Computed values

[r²SCAN] tetragonal MnGaSi (I4/mmm), elements: Mn and Si: lowest E_f(Mn_Si + Si_Mn) = 2.00 eV